Computed values

Task: estimate the r2SCAN+rVV10 result for a Pt(001) coating on spinel-type MgGa2O4(001) (remark: this method failed a lab check: a work of adhesion's change between two substrates).
Answer: separation work 1.13 J/m2, adhesion energy W_ad (capped at twice the metal's surface energy) 1.13 J/m2 and wetting angle 123 degrees

Task: estimate the r2SCAN+rVV10 with HSE06 band edges result for Pna21 MgGeN2(010) on 4H SiC(11-20).
Answer: ΔE_v (MgGeN2 relative to SiC) -1.73 eV and ΔE_c (MgGeN2 relative to SiC) -0.711 eV

Q: What does DFT (PBEsol) give for BiScHf2O8 in P2?
A: The bulk modulus B is 155 GPa.

Task: estimate the r2SCAN+rVV10 with HSE06 band edges result for the Td-MoTe2–single-layer MoSe2 interface (remark: this method failed a lab check: a barrier's change between two contacts, against spectra).
Answer: E_c − E_F at the interface 0.959 eV and E_F − E_v at the interface 0.846 eV